DFT results

r2SCAN+rVV10 gives RbCl₅ (Cm) a cell volume per atom of 30.3 Å^3/atom.
r2SCAN with HSE06 band edges predicts that La on Sr's site in SrSiN2 (P21/c) (in the growth that favours it most) (remark: further charges may be stable) has a defect formation energy ΔHD,q (q = +1, EF = EV) of -2.06 eV and a defect formation energy ΔHD,q (q = -1, EF = EV) of 5.33 eV.
r2SCAN predicts that D024 Pd₃Hf (P6₃/mmc) has a smallest palladium–palladium separation d_min of 2.77 Å and a shortest Hf–Pd bond length of 2.81 Å.
r2SCAN with HSE06 band edges predicts that a magnesium dopant on a gallium site in Ga₂Na₂GeO₆ (C2/m) (remark: further charges may be stable) has an ε(0/-) − Ev of 1.56 eV and an Ec − ε(0/-) of 3.59 eV.
r2SCAN+U predicts that a randomly mixed alloy of Ca(V₀.₂₅Cr₀.₇₅)₂O₄ (P2₁/c) has an enthalpy of mixing of 1.4 meV atom⁻¹, an alloy interaction parameter of 0.026 eV per shared site, a ρ_calc of 4.76 g cm⁻³ and a deviation from Vegard's law, (V − V_Vegard)/V_Vegard of 0.0 %.
r2SCAN predicts that a (001) slab of alpha-zirconium oxyphosphate (ZrO₃-terminated, with OP beneath) has a calculated band gap at the surface of 4.88 eV.
r2SCAN with HSE06 band edges gives an indium dopant on a dysprosium site in cubic dysprosia (site 8a at 0 0 0) (remark: 4f levels left out) an ε(0/2-) − Ev of 4.74 eV and an Ec − ε(0/2-) of 0.74 eV.
r2SCAN gives a (100) slab of PdNi₄Ta (F4̄3m) (terminated by half a layer of Pd, with 2 Ni beneath) an isotropic surface stress f (tensile positive) of 2.1 N/m.
r2SCAN with HSE06 band edges gives an oxygen self-interstitial in GeTe₂O₆ (P2₁/c) (in the growth that favours it most) (remark: further charges may be stable) a defect formation energy ΔHD,q (q = +1, EF = EV) of 1.32 eV, a defect formation energy ΔHD,q (q = 0, EF = EV) of 2.35 eV and a defect formation energy ΔHD,q (q = -2, EF = EV) of 8.84 eV.
r2SCAN with HSE06 band edges gives hydrogen in an interstitial position in hexagonal lithium peroxide an ε(+/0) − Ev of 0.33 eV, an Ec − ε(+/0) of 4.11 eV, an ε(0/-) − Ev of 1.24 eV and an Ec − ε(0/-) of 3.20 eV.
r2SCAN gives a (101) slab of NbTi₄C₄ (I4/m) (Ti-terminated, with C and Ti beneath) a shift of the outer Ti atoms toward the vacuum, relative to the slab midplane of -0.15 Å.
r2SCAN+U predicts that a (011) slab of nickel orthoborate (Pnnm) (O-terminated, with NiO beneath, from the bulk band edges) has a conduction band minimum below the vacuum level of 2.58 eV.
r2SCAN with HSE06 band edges predicts that lithium in an interstitial position in post-aragonite barium carbonate (remark: further charges may be stable) has a PL band width W(300 K) for hole capture by the 0 state of 1.10 eV.
r2SCAN+rVV10 predicts that GeAs4Te7 (P-3m1) has a cell volume per atom of 27.8 Å^3/atom.
r2SCAN with HSE06 band edges gives a chlorine dopant on a sulfur site in HfEr₂S₅ (Pnma) (site 8d at 0.1 0.04 0.66) (remark: 4f levels left out) an ε(+/0) − Ev of 2.05 eV and an Ec − ε(+/0) of 0.03 eV.
r2SCAN with HSE06 band edges gives a potassium dopant on a barium site in BaGaBO₃F₂ (P6₃/m) (remark: further charges may be stable) an emission FWHM at 300 K for electron capture in charge state 0 of 0.86 eV.
r2SCAN+U gives a (101̄) slab of iron pyroborate (P1̄) (O-terminated, with Fe, B and O beneath) a shift of the outer O atoms toward the vacuum, relative to the slab midplane of -0.26 Å.
r2SCAN gives a neutral vacancy on the silver sublattice in SnAgPr (P6₃mc) (Ag-rich) an unrelaxed defect formation energy of 1.13 eV and a change in the non-4f part of the net moment of 0.0 Bohr magnetons.
r2SCAN with HSE06 band edges gives a lithium dopant on a zinc site in AlZn₂CuS₄ (I4̄2m) (remark: further charges may be stable) an unpaired electron count at charge 0 of 1 and an unpaired electron count at charge -1 of 0.00.
r2SCAN gives a (001) slab of walstromite (Ca₂BaSi₃O₉) (O-terminated, with 2 O beneath, from the bulk band edges) a conduction band minimum below the vacuum level of 0.36 eV.
r2SCAN with HSE06 band edges predicts that a lithium dopant on a zinc site in AlGaZn₃Se₆ (R3) (remark: further charges may be stable) has an unpaired electron count at charge 0 of 1 and an unpaired electron count at charge -1 of 0.00.
r2SCAN+rVV10 with HSE06 band edges gives a magnesium antisite on the silver site in GaMgAgSe₃ (Cm) (in the growth that favours it most) an E_form (EF at midgap) of 0.26 eV.
r2SCAN gives the (001) surface of Zr2NiPdCu2In2 (P-4m2) (ending in ZrIn over NiCu and, on the other side, ending in PdCu over ZrIn) an average surface energy of the two slab faces of 1.77 J m-2 and a tensile surface stress averaged over both faces and all in-plane directions of 2.7 N/m.
HSE06 predicts that a vacancy on the sulfur sublattice in ordered CuBSe₀.₅S₁.₅ (C2) (site 4c at 0.25 0.77 0.31) (remark: further charges may be stable) has an ε(2+/0) − Ev of 0.60 eV, an Ec − ε(2+/0) of 1.97 eV, an ε(0/-) − Ev of 1.39 eV, an Ec − ε(0/-) of 1.18 eV, an ε(-/2-) − Ev of 2.02 eV and an Ec − ε(-/2-) of 0.55 eV.
r2SCAN gives the (001) surface of WPt2 (Immm) (ending in Pt over W) an isotropic surface stress f (tensile positive) of 4.5 N/m.
r2SCAN gives a (001) slab of Ag₅PO₄Se (P4/nmm) (Se-terminated, with 4 Ag beneath, from the bulk band edges) a conduction band minimum below the vacuum level of 4.81 eV.
HSE06 predicts that a defect pair of fluorine in an interstitial position and an iron dopant on a gallium site in wurtzite gallium(III) nitride (remark: Fe_Ga–F_i(+1) can rearrange into a lower defect; Fe_Ga–F_i can rearrange into a lower defect; F_i can rearrange into a lower defect) has a pair binding energy (isolated defects minus complex) for EF at the VBM of -0.14 eV.
r2SCAN with HSE06 band edges predicts that a vacancy on the copper sublattice in GaCuOS (P2₁/c) has an ε(0/-) − Ev of 0.13 eV and an Ec − ε(0/-) of 1.21 eV.
r2SCAN with HSE06 band edges gives O vacancy in Ti3GeO8 (C222) (site 4h at 0 0.3 0.5, in the growth that favours it most) (remark: further charges may be stable) a defect formation energy ΔHD,q (q = +2, EF = EV) of -4.89 eV and a defect formation energy ΔHD,q (q = 0, EF = EV) of 2.56 eV.
r2SCAN with HSE06 band edges predicts that interstitial Zn in Mg5ZnO6 (C2/m) (remark: further charges may be stable) has an unpaired electron count at charge +2 of 0.00, an unpaired electron count at charge +1 of 1 and an unpaired electron count at charge 0 of 0.00.
r2SCAN+rVV10 with HSE06 band edges gives hydrogen in an interstitial position in SnIn₂MgAs₄ (I4̄2m) (in the growth that favours it most) a defect formation energy ΔHD,q (q = +1, EF = EV) of 0.96 eV, a defect formation energy ΔHD,q (q = 0, EF = EV) of 1.87 eV and a defect formation energy ΔHD,q (q = -1, EF = EV) of 2.92 eV.
r2SCAN predicts that a (001) slab of barium tellurite (P2₁/m) (O-terminated, with Te beneath) has a shift of the outer O atoms toward the vacuum, relative to the slab midplane of -0.28 Å.